Computed values

Calculations on BaMnAsBi in I4/mmm, #139 with PBE yield a formation enthalpy of -0.61 eV/atom.

Calculations on intermetallic MnFeCoNi₉ in Amm2, #38 with PBEsol yield a formation enthalpy of -0.05 eV/atom.

With PET-OMat-S (machine-learned potential), we obtain for HfTiSi4 in Amm2 a formation enthalpy of -0.55 eV/atom.

Calculations on YRe₂SiC in Cmcm, #63 with PBE (remark: doubtful: it includes the strain energy of another functional's geometry) yield a formation enthalpy of -0.48 eV/atom.

Calculations on Mg₆STe₅ in Cm, #8 with PBE yield a formation enthalpy of -0.94 eV/atom.

Calculations on Zn₃SeTe₂ in P-3m1, #164 with PBE (remark: doubtful: it includes the strain energy of another functional's geometry) yield a formation enthalpy of -0.22 eV/atom.

With PET-OMAD-S (machine-learned potential), we obtain for YInGa₂N₄ (yttrium indium gallium nitride) in Cm, #8 a formation enthalpy of -0.45 eV/atom.

With r2SCAN, we obtain for LaBi₂FeO₆ (lanthanum bismuth iron oxide) in R3, #146 (remark: doubtful: it includes the strain energy of another functional's geometry) a formation enthalpy of -1.93 eV/atom.

With PBE, we obtain for intermetallic Zr₄CrGa₃ in I4/mcm, #140 a formation enthalpy of -0.42 eV/atom.

With PET-OMat-S (machine-learned potential), we obtain for Pt₅B (platinum boride) in I4/mmm, #139 a formation enthalpy of -0.03 eV/atom.

Calculations on MgZn₅O₆ (magnesium zinc oxide) in Cm, #8 with LDA yield a formation enthalpy of -1.83 eV/atom.

Calculations on CdMn₂SiO₅ in P4/nmm, #129 with PBE+U yield a formation enthalpy of -2.27 eV/atom.

With PET-OMat-S (machine-learned potential), we obtain for intermetallic Nb₃W₄ in Cm, #8 a formation enthalpy of -0.03 eV/atom.

With LDA, we obtain for Ga7BN8 in Pm (remark: doubtful: it includes the strain energy of another functional's geometry) a formation enthalpy of -0.98 eV/atom.

With SCAN, we obtain for Sr₂ZrRuO₆ (strontium zirconium ruthenium oxide) in I4/m, #87 (remark: doubtful: it includes the strain energy of another functional's geometry) a formation enthalpy of -2.91 eV/atom.

Calculations on Pb₄C₃Ge in Cm, #8 with optB88-vdW yield a formation enthalpy of 0.78 eV/atom.